First-principles data

With rev-vdW-DF2, we obtain for a fully strained (unrelaxed in-plane) epitaxial Au layer on Pd(100) (remark: the same calculation in r2SCAN+rVV10 missed its lab check on wetting) an energy per atom to add monolayer 1 from the unstrained bulk metal (negative if it wets) of -0.43 eV, an energy per atom to add monolayer 2 from the unstrained bulk metal of -0.01 eV, an energy per atom to add monolayer 3 from the unstrained bulk metal of 0.03 eV, a change in surface energy from the first monolayer, against the bulk metal of -0.90 J/m², a binding energy per atom of the first monolayer against free atoms (positive if bound) of 3.80 eV and an energy per atom to bury the first monolayer under the substrate's top layer of 0.31 eV. With r²SCAN+rVV10, we obtain for a fully strained (unrelaxed in-plane) epitaxial W layer on Pd(110) (remark: this method missed its lab check on wetting; the program warned about an electronic state; the slab's magnetism may be an artefact) an energy per atom to add monolayer 1 from the unstrained bulk metal (negative if it wets) of 1.32 eV, an energy per atom to add monolayer 3 from the unstrained bulk metal of 0.56 eV, a change in surface energy from the first monolayer, against the bulk metal of 1.98 J/m² and a binding energy per atom of the first monolayer against free atoms (positive if bound) of 7.03 eV. Calculations on a pseudomorphic Rh film on the bare Ta-terminated θ-TaN(0001) surface with rev-vdW-DF2 (remark: the same calculation in r2SCAN+rVV10 missed its lab check on wetting) yield an energy per atom to add monolayer 1 from the unstrained bulk metal (negative if it wets) of -1.16 eV, an energy per atom to add monolayer 2 from the unstrained bulk metal of 0.74 eV, an energy per atom to add monolayer 3 from the unstrained bulk metal of 0.24 eV, a change in surface energy from the first monolayer, against the bulk metal of -2.50 J/m² and a binding energy per atom of the first monolayer against free atoms (positive if bound) of 7.27 eV. Calculations on pseudomorphic Mo on Au(110) with r²SCAN+rVV10 (remark: this method missed its lab check on wetting) yield an energy per atom to add monolayer 1 from the unstrained bulk metal (negative if it wets) of 2.17 eV, an energy per atom to add monolayer 2 from the unstrained bulk metal of 0.02 eV, an energy per atom to add monolayer 3 from the unstrained bulk metal of -0.10 eV, a change in surface energy from the first monolayer, against the bulk metal of 2.92 J/m², a binding energy per atom of the first monolayer against free atoms (positive if bound) of 3.82 eV and an energy per atom to bury the first monolayer under the substrate's top layer of -0.86 eV. With rev-vdW-DF2, we obtain for a fully strained (unrelaxed in-plane) epitaxial Mo layer on Ta(100) (remark: the same calculation in r2SCAN+rVV10 missed its lab check on wetting) an energy per atom to add monolayer 1 from the unstrained bulk metal (negative if it wets) of 0.20 eV, an energy per atom to add monolayer 2 from the unstrained bulk metal of 0.08 eV, an energy per atom to add monolayer 3 from the unstrained bulk metal of 0.19 eV, a change in surface energy from the first monolayer, against the bulk metal of 0.29 J/m², a binding energy per atom of the first monolayer against free atoms (positive if bound) of 6.56 eV and an energy per atom to bury the first monolayer under the substrate's top layer of -0.47 eV. With r²SCAN+rVV10, we obtain for a coherently strained Pt film on bare ZrN(100) (remark: this method missed its lab check on wetting; includes a change of the substrate itself) an energy per atom to add monolayer 1 from the unstrained bulk metal (negative if it wets) of 0.77 eV, an energy per atom to add monolayer 2 from the unstrained bulk metal of 0.21 eV, a change in surface energy from the first monolayer, against the bulk metal of 1.18 J/m² and a binding energy per atom of the first monolayer against free atoms (positive if bound) of 5.34 eV. With RPBE, we obtain for pseudomorphic Al on Nb(100) (remark: the same calculation in r2SCAN+rVV10 missed its lab check on wetting) an energy per atom to add monolayer 1 from the unstrained bulk metal (negative if it wets) of -1.12 eV, an energy per atom to add monolayer 2 from the unstrained bulk metal of 0.22 eV, an energy per atom to add monolayer 3 from the unstrained bulk metal of -0.11 eV, a change in surface energy from the first monolayer, against the bulk metal of -1.61 J/m², a binding energy per atom of the first monolayer against free atoms (positive if bound) of 4.27 eV and an energy per atom to bury the first monolayer under the substrate's top layer of 1.08 eV. With RPBE, we obtain for a fully strained (unrelaxed in-plane) epitaxial Ta layer on V(100) (remark: the same calculation in r2SCAN+rVV10 missed its lab check on wetting; the slab's magnetism may be an artefact) an energy per atom to add monolayer 1 from the unstrained bulk metal (negative if it wets) of 0.08 eV, an energy per atom to add monolayer 2 from the unstrained bulk metal of 0.32 eV, an energy per atom to add monolayer 3 from the unstrained bulk metal of 0.22 eV, a change in surface energy from the first monolayer, against the bulk metal of 0.14 J/m², a binding energy per atom of the first monolayer against free atoms (positive if bound) of 7.40 eV and an energy per atom to bury the first monolayer under the substrate's top layer of 0.30 eV. With RPBE, we obtain for a fully strained (unrelaxed in-plane) epitaxial Ru layer on Ti(0001) (remark: the same calculation in r2SCAN+rVV10 missed its lab check on wetting; the slab's magnetism may be an artefact; includes a change of the substrate itself) an energy per atom to add monolayer 1 from the unstrained bulk metal (negative if it wets) of -0.45 eV, an energy per atom to add monolayer 2 from the unstrained bulk metal of 0.96 eV, a change in surface energy from the first monolayer, against the bulk metal of -0.95 J/m², a binding energy per atom of the first monolayer against free atoms (positive if bound) of 6.43 eV and an energy per atom to bury the first monolayer under the substrate's top layer of -0.09 eV. With r²SCAN+rVV10, we obtain for pseudomorphic Al on Ir(110) (remark: this method missed its lab check on wetting) an energy per atom to add monolayer 1 from the unstrained bulk metal (negative if it wets) of -2.33 eV, an energy per atom to add monolayer 2 from the unstrained bulk metal of -0.21 eV, an energy per atom to add monolayer 3 from the unstrained bulk metal of -0.27 eV, a change in surface energy from the first monolayer, against the bulk metal of -3.59 J/m², a binding energy per atom of the first monolayer against free atoms (positive if bound) of 6.07 eV and an energy per atom to bury the first monolayer under the substrate's top layer of 0.66 eV. With RPBE, we obtain for pseudomorphic Ni on bare WC(0001), ending in W (remark: the same calculation in r2SCAN+rVV10 missed its lab check on wetting) an energy per atom to add monolayer 1 from the unstrained bulk metal (negative if it wets) of -0.33 eV, an energy per atom to add monolayer 2 from the unstrained bulk metal of 0.36 eV, an energy per atom to add monolayer 3 from the unstrained bulk metal of 0.38 eV, a change in surface energy from the first monolayer, against the bulk metal of -0.73 J/m² and a binding energy per atom of the first monolayer against free atoms (positive if bound) of 4.47 eV. With r²SCAN+rVV10, we obtain for pseudomorphic Mo on Ir(100) (remark: this method missed its lab check on wetting) an energy per atom to add monolayer 1 from the unstrained bulk metal (negative if it wets) of -0.05 eV, an energy per atom to add monolayer 2 from the unstrained bulk metal of 0.06 eV, an energy per atom to add monolayer 3 from the unstrained bulk metal of 0.44 eV, a change in surface energy from the first monolayer, against the bulk metal of -0.11 J/m², a binding energy per atom of the first monolayer against free atoms (positive if bound) of 6.04 eV and an energy per atom to bury the first monolayer under the substrate's top layer of -0.82 eV. Calculations on a coherent Zn film on TiN(111) whose next N plane is entirely O with GGA-PBEsol (remark: the same calculation in r2SCAN+rVV10 missed its lab check on wetting; an idealized termination) yield an energy per atom to add monolayer 1 from the unstrained bulk metal (negative if it wets) of 0.45 eV, an energy per atom to add monolayer 2 from the unstrained bulk metal of 0.16 eV, an energy per atom to add monolayer 3 from the unstrained bulk metal of 0.09 eV, a change in surface energy from the first monolayer, against the bulk metal of 0.92 J/m² and a binding energy per atom of the first monolayer against free atoms (positive if bound) of 1.14 eV. With GGA-PBEsol, we obtain for pseudomorphic Ir on Au(100) (remark: the same calculation in r2SCAN+rVV10 missed its lab check on wetting) an energy per atom to add monolayer 1 from the unstrained bulk metal (negative if it wets) of 2.05 eV, an energy per atom to add monolayer 2 from the unstrained bulk metal of -0.41 eV, an energy per atom to add monolayer 3 from the unstrained bulk metal of 0.27 eV, a change in surface energy from the first monolayer, against the bulk metal of 3.94 J/m², a binding energy per atom of the first monolayer against free atoms (positive if bound) of 6.33 eV and an energy per atom to bury the first monolayer under the substrate's top layer of -0.83 eV. Calculations on pseudomorphic Ir on bare ZrN(100) with rev-vdW-DF2 (remark: the same calculation in r2SCAN+rVV10 missed its lab check on wetting) yield an energy per atom to add monolayer 1 from the unstrained bulk metal (negative if it wets) of 1.52 eV, a change in surface energy from the first monolayer, against the bulk metal of 2.33 J/m² and a binding energy per atom of the first monolayer against free atoms (positive if bound) of 6.19 eV. Calculations on pseudomorphic Nb on single-layer WSe2 with r²SCAN+rVV10 (remark: this method missed its lab check on wetting) yield an energy per atom to add monolayer 1 from the unstrained bulk metal (negative if it wets) of 2.64 eV, an energy per atom to add monolayer 2 from the unstrained bulk metal of -0.21 eV, an energy per atom to add monolayer 3 from the unstrained bulk metal of 0.29 eV, a change in surface energy from the first monolayer, against the bulk metal of 4.48 J/m² and a binding energy per atom of the first monolayer against free atoms (positive if bound) of 4.12 eV. Calculations on a fully strained (unrelaxed in-plane) epitaxial Rh layer on Nb(100) with rev-vdW-DF2 (remark: the same calculation in r2SCAN+rVV10 missed its lab check on wetting) yield an energy per atom to add monolayer 1 from the unstrained bulk metal (negative if it wets) of -1.21 eV, an energy per atom to add monolayer 2 from the unstrained bulk metal of 0.65 eV, an energy per atom to add monolayer 3 from the unstrained bulk metal of 0.22 eV, a change in surface energy from the first monolayer, against the bulk metal of -1.79 J/m², a binding energy per atom of the first monolayer against free atoms (positive if bound) of 7.33 eV and an energy per atom to bury the first monolayer under the substrate's top layer of 0.79 eV. With GGA-PBEsol, we obtain for pseudomorphic Ag on Nb(100) (remark: the same calculation in r2SCAN+rVV10 missed its lab check on wetting) an energy per atom to add monolayer 1 from the unstrained bulk metal (negative if it wets) of -0.44 eV, an energy per atom to add monolayer 2 from the unstrained bulk metal of -0.14 eV, an energy per atom to add monolayer 3 from the unstrained bulk metal of 0.07 eV, a change in surface energy from the first monolayer, against the bulk metal of -0.66 J/m², a binding energy per atom of the first monolayer against free atoms (positive if bound) of 3.53 eV and an energy per atom to bury the first monolayer under the substrate's top layer of 1.87 eV. Calculations on a fully strained (unrelaxed in-plane) epitaxial Ti layer on Pt(110) with r²SCAN+rVV10 (remark: this method missed its lab check on wetting; the program warned about an electronic state; the slab's magnetism may be an artefact) yield an energy per atom to add monolayer 1 from the unstrained bulk metal (negative if it wets) of -2.17 eV, an energy per atom to add monolayer 2 from the unstrained bulk metal of 0.47 eV, an energy per atom to add monolayer 3 from the unstrained bulk metal of -0.20 eV, a change in surface energy from the first monolayer, against the bulk metal of -3.19 J/m², a binding energy per atom of the first monolayer against free atoms (positive if bound) of 7.05 eV and an energy per atom to bury the first monolayer under the substrate's top layer of -0.64 eV. Calculations on a fully strained (unrelaxed in-plane) epitaxial Co layer on Ir(111) with RPBE (remark: the same calculation in r2SCAN+rVV10 missed its lab check on wetting) yield an energy per atom to add monolayer 1 from the unstrained bulk metal (negative if it wets) of 0.13 eV, an energy per atom to add monolayer 2 from the unstrained bulk metal of 0.00 eV, an energy per atom to add monolayer 3 from the unstrained bulk metal of 0.23 eV, a change in surface energy from the first monolayer, against the bulk metal of 0.33 J/m², a binding energy per atom of the first monolayer against free atoms (positive if bound) of 4.22 eV and an energy per atom to bury the first monolayer under the substrate's top layer of -0.23 eV. Calculations on a fully strained (unrelaxed in-plane) epitaxial Zn layer on Rh(100) with rev-vdW-DF2 (remark: the same calculation in r2SCAN+rVV10 missed its lab check on wetting) yield an energy per atom to add monolayer 1 from the unstrained bulk metal (negative if it wets) of -1.07 eV, an energy per atom to add monolayer 2 from the unstrained bulk metal of 0.03 eV, an energy per atom to add monolayer 3 from the unstrained bulk metal of 0.03 eV, a change in surface energy from the first monolayer, against the bulk metal of -2.37 J/m², a binding energy per atom of the first monolayer against free atoms (positive if bound) of 2.18 eV and an energy per atom to bury the first monolayer under the substrate's top layer of 0.63 eV. Calculations on pseudomorphic Pd on Rh(100) with rev-vdW-DF2 (remark: the same calculation in r2SCAN+rVV10 missed its lab check on wetting) yield an energy per atom to add monolayer 1 from the unstrained bulk metal (negative if it wets) of -0.35 eV, an energy per atom to add monolayer 2 from the unstrained bulk metal of -0.01 eV, an energy per atom to add monolayer 3 from the unstrained bulk metal of 0.04 eV, a change in surface energy from the first monolayer, against the bulk metal of -0.77 J/m², a binding energy per atom of the first monolayer against free atoms (positive if bound) of 4.37 eV and an energy per atom to bury the first monolayer under the substrate's top layer of 0.60 eV. Calculations on pseudomorphic Ti on bare TaC(100) with GGA-PBEsol (remark: the same calculation in r2SCAN+rVV10 missed its lab check on wetting) yield an energy per atom to add monolayer 1 from the unstrained bulk metal (negative if it wets) of -0.03 eV, an energy per atom to add monolayer 2 from the unstrained bulk metal of -0.22 eV, an energy per atom to add monolayer 3 from the unstrained bulk metal of 0.12 eV, a change in surface energy from the first monolayer, against the bulk metal of -0.05 J/m² and a binding energy per atom of the first monolayer against free atoms (positive if bound) of 5.85 eV. Calculations on a fully strained (unrelaxed in-plane) epitaxial Rh layer on Ni(110) with rev-vdW-DF2 (remark: the same calculation in r2SCAN+rVV10 missed its lab check on wetting) yield an energy per atom to add monolayer 1 from the unstrained bulk metal (negative if it wets) of 0.25 eV, an energy per atom to add monolayer 2 from the unstrained bulk metal of 0.34 eV, a change in surface energy from the first monolayer, against the bulk metal of 0.46 J/m², a binding energy per atom of the first monolayer against free atoms (positive if bound) of 5.86 eV and an energy per atom to bury the first monolayer under the substrate's top layer of -0.07 eV.